Simulation summary

With rMS-RPBEl, we obtain for Sr2AgP (space group R-3m) (remark: doubtful) a hole mass (harmonic mean over directions) of 0.837 m_e.

Calculations on MgCd2ZnSTe3 (space group Amm2) with PBEsol (remark: without LO-TO splitting) yield a top optical phonon of 288 cm⁻¹.